| Formula | Symmetry | Method | Remark | Formation energy from the elements [eV per atom] |
|---|---|---|---|---|
| Hf3MgN | Pm-3m, no. 221 | mBEEF | - | -0.68 |
| Zn2HgCd3Se6 | Cm, no. 8 | PET-OMat-S (machine-learned potential) | - | -0.57 |
| AlNaSe2 | C2, no. 5 | DFT (LDA) | doubtful: it includes the strain energy of another functional's geometry | -0.94 |
| Ga3Al3Sb5As | P3m1 | rSCAN | doubtful: it includes the strain energy of another functional's geometry | -0.27 |